DFT results

We ran transition-state theory on r2SCAN+rVV10 on the reaction Si-CH3 + H2O → Si-OH + CH4 of one molecule with one Si-CH3 bond in organosilicate glass (SiCOH) with one methyl group to three Si (modelled as Si30C10O55H30) (at one 1.83 Å bond picked for a low transition state, with the attacked Si bonded to 3 O and 1 C, and the leaving C to 3 H and 1 Si at angles of 109°, 111° and 113° to the bond) (remark: not checked against measurements; the glass is a bond-switching model; no tunnelling or back reaction) and found that its common logarithm of the preexponential factor A in s⁻¹ (T = 900 °C, zero-point contribution included) is 11.3.